DFT results

Q: What does GGA-PBEsol give for V₂Ti₃Si₄ (space group P2₁/c, no. 14) (+1.5% biaxial strain in the (001) plane)?
A: The density of states within about 0.4 eV of the Fermi level is 0.559 states/eV per atom, the energy relative to the unstrained cell is 7.063 meV/atom and the mean in-plane stress, positive in tension is 5.198 GPa.

Task: estimate the HSE06 hybrid DFT result for Pt2NiAgCu8 (space group P2/m).
Answer: density of states within about 0.4 eV of the Fermi level 0.281 states/eV per atom

Task: estimate the r2SCAN meta-GGA result for NpSi3 (space group P4/mmm) (+0.8% biaxial strain in the (001) plane).
Answer: density of states within about 0.4 eV of the Fermi level 0.672 states/eV per atom, largest spin moment on one atom 2.959 μB, energy relative to the unstrained cell 1.405 meV/atom and mean in-plane stress, positive in tension 1.865 GPa

Task: estimate the GGA-PBEsol result for In₅BP₆ (space group C2/m, no. 12) (at 10 GPa).
Answer: density of states within about 0.4 eV of the Fermi level 0.335 states/eV per atom

Task: estimate the DFT-LDA result for Sc6Zn5In (space group Cmmm).
Answer: density of states within about 0.4 eV of the Fermi level 0.807 states/eV per atom

Task: estimate the DFT-LDA result for Pd4CuAgSn2 (space group P4/nmm).
Answer: density of states within about 0.4 eV of the Fermi level 0.411 states/eV per atom

Q: What does LAK give for Ni₂Pd₄Cu₃Sn₃ (space group P3m1, no. 156)?
A: The density of states within about 0.4 eV of the Fermi level is 0.451 states/eV per atom.

Task: estimate the GGA-PBEsol result for MnFe₅Co₆ (space group Cmmm, no. 65) (remark: doubtful).
Answer: density of states within about 0.4 eV of the Fermi level 1.354 states/eV per atom, spin polarisation near the Fermi level -9.03 % and largest spin moment on one atom 2.261 μB

Q: What does vdW-DF-C09 give for triclinic CuWO₄ (+3% uniaxial strain along [001], other dimensions held)?
A: The density of states within about 0.4 eV of the Fermi level is 0.407 states/eV per atom.

Task: estimate the r2SCAN meta-GGA result for ordered TaPtGe₀.₅Si₀.₅ (space group Pmc2₁, no. 26) (on the lattice of Ta2Ni2GeSi).
Answer: density of states within about 0.4 eV of the Fermi level 0.434 states/eV per atom

Q: What does GGA-PBEsol give for Ti₂TaAlIr₄Pt₈ (space group Fmm2, no. 42) (on the lattice of Ti2TaAlIr4Co8)?
A: The density of states within about 0.4 eV of the Fermi level is 0.370 states/eV per atom.

Q: What does HSE06 hybrid DFT give for NbMoAl6 (space group Cmmm)?
A: The density of states within about 0.4 eV of the Fermi level is 0.268 states/eV per atom.

Q: What does GGA-PBEsol give for K₂TaAlO₆ (space group P4/mmm, no. 123) (P4/mmm order with 33% unlike pairs) (remark: doubtful)?
A: The density of states within about 0.4 eV of the Fermi level is 0.626 states/eV per atom.

Task: estimate the r2SCAN meta-GGA result for TaPbC₂ (space group P3m1, no. 156).
Answer: density of states within about 0.4 eV of the Fermi level 0.315 states/eV per atom

Task: estimate the GGA-PBEsol result for Be₁₂V (space group I4/mmm, no. 139).
Answer: density of states within about 0.4 eV of the Fermi level 0.233 states/eV per atom, spin polarisation near the Fermi level -0.22 % and largest spin moment on one atom 0.311 μB

Q: What does OFR2 give for Sb₂As₂Te₃ (space group Pm, no. 6) (at 6 GPa) (remark: doubtful)?
A: The density of states within about 0.4 eV of the Fermi level is 0.212 states/eV per atom.

Task: estimate the MS0 result for Ti3GeN2 (space group P63/mmc).
Answer: density of states within about 0.4 eV of the Fermi level 0.430 states/eV per atom

Task: estimate the vdW-DF3-opt2 result for Ti₄CoNi₃ (space group Cm, no. 8) (Cm order with 50% unlike pairs).
Answer: density of states within about 0.4 eV of the Fermi level 0.860 states/eV per atom

Task: estimate the r2SCAN meta-GGA result for HfZnPd6 (space group P4/mmm) (remark: doubtful: the average over energy may be far from the value at the Fermi level itself, and can even change the other way).
Answer: density of states within about 0.4 eV of the Fermi level 0.598 states/eV per atom

Task: estimate the r2SCAN meta-GGA result for Al8SiCN4S2 (space group Amm2) (-4.5% uniaxial strain along [100], other dimensions held).
Answer: density of states within about 0.4 eV of the Fermi level 0.100 states/eV per atom and uniaxial stress, positive in tension -11.15 GPa

Q: What does DFT-LDA give for IrNi₃Ru₆Al₂ (space group P3m1, no. 156)?
A: The density of states within about 0.4 eV of the Fermi level is 1.256 states/eV per atom.

Task: estimate the r2SCAN+rVV10 result for WTiSe₃Te (space group P-3m1, no. 164).
Answer: density of states within about 0.4 eV of the Fermi level 0.277 states/eV per atom

Task: estimate the N12 result for Hf5SSe4Te5 (space group P3m1).
Answer: density of states within about 0.4 eV of the Fermi level 0.261 states/eV per atom

Q: What does vdW-DF2 give for C4H6Te4 (space group P21/c)?
A: The density of states within about 0.4 eV of the Fermi level is 0.170 states/eV per atom.